Calculated properties

* PdRhTi4 [P4/mmm]: WC density of states within about 0.2 eV of the Fermi energy 0.676 states/eV per atom
* Ga4InMgO8 [F-43m]: DFT (r2SCAN) density of states within about 0.4 eV of the Fermi energy 0.093 states/eV per atom, highest Γ-point phonon frequency of the simulation cell 654.8 1/cm, enthalpy of mixing ΔH_mix from the F-43m end members MgGa5O8 and MgIn5O8 -1.386 meV per atom
* lutetium oxysulfide [P-3m1]: DFT (PBEsol) (remark: without LO-TO splitting) maximum zone-center phonon frequency (no LO-TO splitting) 479 1/cm
* In3Ga3Al2Sb8 [R3m]: DFT (r2SCAN) lattice parameter a 4.457 Å, lattice parameter c 87.44 Å, ρ 5.237 g/cc, mean nearest-neighbour distance 2.698 Å
* Se3Ta2 [P21/m], -1% biaxial strain parallel to (010): r2SCAN+SOC density of states within about 0.2 eV of the Fermi energy 0.369 states/eV per atom, E_strain 1.965 meV per atom, avg. in-plane stress (+ = tension) -1.560 GPa
* HO2Ta [R3m]: r2SCAN+D3(BJ) ΔEf -1.82 eV atom⁻¹
* LaAg3Al2 [Cmmm]: hybrid DFT (HSE06) calculated electronic band gap 0.00 eV
* In2B2PSbAs2 [Pm]: DFT (PBEsol) VRH Poisson's ratio 0.422, empirical-model Hv 1.869 GPa, aggregate compressional wave velocity VP 4.030 km s⁻¹, isotropic aggregate VS 1.483 km s⁻¹, ΘD (elastic) 183.4 K